Computed values

Formula; Space group; Case; Method; Remark; Result
BaNi2Sn2O7; I4/mmm; N substituting for O (6-fold site), 1 in 14; r²SCAN; not the ground state; "lattice constant a 4.156 Å; lattice constant c 16.99 Å; mean distance from the doped site to its 2 nearest neighbours 1.991 Å; change in volume per atom 0.262 %"
(110) tetragonal Ti₂NiAu surface; P4mm, tetragonal; film thickness 6.7 Å; HISS; doubtful: it includes the strain energy of another functional's geometry; surface energy 1.7 J/m2